First-principles data

| compound | space group | case | functional | remark | result |
|---|---|---|---|---|---|
| Ag2La5Sn | I4/mcm | neutral V_Sn center, periodic cell with 32 atoms | DFT-HSE06 | - | density of states N(E) averaged over approximately E_F ± 0.4 eV 0.953 states/eV per atom |
| TaSeS | Cm | - | r²SCAN+D3(BJ) | - | density of states N(E) averaged over approximately E_F ± 0.4 eV 0.472 states/eV per atom |
| BiPu2Sb | P4/mmm | - | HSEsol | - | density of states N(E) averaged over approximately E_F ± 0.4 eV 0.656 states/eV per atom; spin polarization near the Fermi level 81.40 %; highest spin magnetic moment among all atomic sites 5.011 μ_B |
| Pt3Se8Sn | P2/m | neutral V_Pt center (site 2 of 3), periodic cell with 24 atoms | rVV10 | - | density of states N(E) averaged over approximately E_F ± 0.4 eV 0.386 states/eV per atom |
| Pt2S3 | R-3m | Rh_Pt center (3-fold site), 1/12 substitution | r²SCAN+rVV10 | - | density of states N(E) averaged over approximately E_F ± 0.4 eV 0.232 states/eV per atom |
| Al9Cu4Pt2 | R3 | Au_Pt center (site 2 of 2), 1/4 substitution | r²SCAN+SOC | - | density of states N(E) averaged over approximately E_F ± 0.4 eV 0.230 states/eV per atom |
| CoGaMnTa | F-43m | - | AM05 | - | density of states N(E) averaged over approximately E_F ± 0.4 eV 0.546 states/eV per atom |
| Ca3PdZn8 | C2/m | Na_Ca center (16-fold site), 1/9 substitution | DFT-HSE06 | - | density of states N(E) averaged over approximately E_F ± 0.4 eV 0.350 states/eV per atom |
| Fe3Ni5Pt4 | P-4m2 | neutral Ni_Fe center (next to 6 Ni and 6 Pt), periodic cell with 48 atoms | DFT-r2SCAN | - | density of states N(E) averaged over approximately E_F ± 0.4 eV 0.662 states/eV per atom; spin polarization near the Fermi level -58.02 %; total spin moment per cell 59.2 μ_B; highest spin magnetic moment among all atomic sites 3.421 μ_B |
| As4Ca3Cu2Ni2 | P-3m1 | La_Ca center (next to 6 As and 6 Cu), 1/9 substitution | BEEF-vdW | - | density of states N(E) averaged over approximately E_F ± 0.4 eV 0.392 states/eV per atom |
| TaW2MoSe8 | Cm | - | HSE06+D3(BJ) | - | density of states N(E) averaged over approximately E_F ± 0.4 eV 0.188 states/eV per atom |
| HfPd9Sn2 | P4/mmm | Al_Sn center, 1/4 substitution | DFT-HSE06 | - | density of states N(E) averaged over approximately E_F ± 0.4 eV 0.164 states/eV per atom |
| anti-CdI2-type OTi2 | - | Al_Ti center, 1/18 substitution | DFT-HSE06 | - | density of states N(E) averaged over approximately E_F ± 0.4 eV 0.227 states/eV per atom |
| Ag2In | P-6m2 | - | DFT-HSE06 | doubtful | density of states N(E) averaged over approximately E_F ± 0.4 eV 0.219 states/eV per atom |
| HfPtNiZn | I-4m2 | neutral Hf-on-Pt antisite, 32-atom cell | DFT-HSE06 | - | density of states N(E) averaged over approximately E_F ± 0.4 eV 0.383 states/eV per atom |
| Au2O8SSe | P-4 | - | LAK | doubtful: the average over energy may be far from the value at the Fermi level itself, and can even change the other way | density of states N(E) averaged over approximately E_F ± 0.4 eV 0.440 states/eV per atom |
| Cl2Sb5Se18Y25 | P1 | middle pair | DFT-PBEsol | - | density of states N(E) averaged over approximately E_F ± 0.4 eV 0.488 states/eV per atom |
| In2S4Sc | Imma | neutral Sc_In center (4-fold site), periodic cell with 28 atoms | HSE03 | - | density of states N(E) averaged over approximately E_F ± 0.4 eV 0.340 states/eV per atom |
| Ru2Rh3CoAl6 | I4/mmm | neutral Rh vacancy (14-fold site), 24-atom cell | r²SCAN+rVV10 | - | density of states N(E) averaged over approximately E_F ± 0.4 eV 0.234 states/eV per atom |
| Al3S6Y2 | C2 | - | TASK | - | density of states N(E) averaged over approximately E_F ± 0.4 eV 0.278 states/eV per atom |
| Ga2LaZn5 | Immm | - | HSE12s | - | density of states N(E) averaged over approximately E_F ± 0.4 eV 0.244 states/eV per atom |
| ZrTiMoPd | F-43m | - | LAK | - | density of states N(E) averaged over approximately E_F ± 0.4 eV 0.522 states/eV per atom |
| D03 Fe3Ga | Fm-3m | Ni_Ga center, 1/8 substitution | AM05 | - | density of states N(E) averaged over approximately E_F ± 0.4 eV 0.982 states/eV per atom; spin polarization near the Fermi level -44.84 %; total spin moment per cell 54.45 μ_B; highest spin magnetic moment among all atomic sites 2.493 μ_B |
| YRh2GaSi | P4/nmm | neutral Ga interstitial, 30-atom cell | DFT-r2SCAN | - | density of states N(E) averaged over approximately E_F ± 0.4 eV 0.379 states/eV per atom |